* gas-phase reaction Ta(CH3O)(CH3)2Cl2 + CH3OH → Ta(CH3O)2(CH3)Cl2 + CH4: ωB97X-D3(BJ) Ta-O distance (new bond in the first product) 1.87 Å, Ta-O Mayer bond order (new bond in the first product) 1.19, Hirshfeld charge on the Ta in the first product 0.71 e, H-C distance (new bond in the second product) 1.10 Å, H-C Mayer bond order (new bond in the second product) 1.00
* homogeneous gas reaction in which Ta(CH3O)5 and AlCl3 swap ligands to yield Ta(CH3O)4Cl and Al(CH3O)Cl2: ωB97X-D3(BJ) Ta-O distance (reacting bond in the first reactant) 1.92 Å, Ta-O Mayer bond order (reacting bond in the first reactant) 1.05, Hirshfeld charge on the Ta in the first reactant 0.87 e, Al-Cl distance (reacting bond in the second reactant) 2.07 Å, Al-Cl Mayer bond order (reacting bond in the second reactant) 1.27, Hirshfeld charge on the Al in the second reactant 0.54 e
* second intermediate of Ta-O bond cleavage by F⁻ in water, computed on the TaO(OH)2-OTaO(OH)2 cluster model of Ta2O5, 6 further explicit waters, etchant at 1 mol/L, a path on which the metal first binds the new group; at this point: with the bond whole and a new group other than water on the metal: B3LYP-D4/C-PCM Ta-O distance (bond to the leaving group) 2.279 Å, Ta-F distance (new bond) 2.016 Å, angle between the new bond and the bond to the leaving group 81 degrees
* the gas-phase protolysis TaBr5 + CH3CH(CH3)OH → Ta(CH3CH(CH3)O)Br4 + HBr: ωB97X-D3(BJ) Ta-O distance (new bond in the first product) 1.83 Å, Ta-O Mayer bond order (new bond in the first product) 1.30, Hirshfeld charge on the Ta in the first product 0.55 e, H-Br distance (new bond in the second product) 1.42 Å, H-Br Mayer bond order (new bond in the second product) 0.99